Calculated properties

With r²SCAN on HSE06 geometries, we obtain for a nearest-neighbor Ca_{Al}–Mg_{Al} pair in alpha-Al2O3 in R-3c (charge -1, spin 1/2, about C1 symmetry, nucleus: Al with 6 O at 1.85 to 1.98 Å, 1.85 Å from the atom with the most spin) a quadrupole coupling constant CQ(²⁷Al) of -1.88 MHz and a Voronoi spin population of the atom of -0.003 electrons.

Calculations on a nearest-neighbor Be_{Al}–Zn_{Al} pair in wurtzite AlN in P63mc (charge +1, spin 3/2, about Cs symmetry, nucleus: Al with 4 N at 1.87 to 1.92 Å, 3.79 Å from the atom with the most spin, mean of 2 alike) with PBEsol on HSE06 geometries (remark: a lower, rearranged state exists; a state with opposed spins is lower; the ground state is unsure; not a gapped ground state in this method) yield a quadrupole coupling constant CQ(²⁷Al) of 3.52 MHz and a Voronoi spin population of the atom of 0.001 electrons.